First-principles data

rhombohedral AgAlTe₂ (R3̄m), point defect V_Te⁰, 52-atom supercell by PBE -> mean radial shift ⟨Δr⟩ of the defect's first neighbours (negative if inward) 0.189 Å, maximum change in position of a host atom 0.300 Å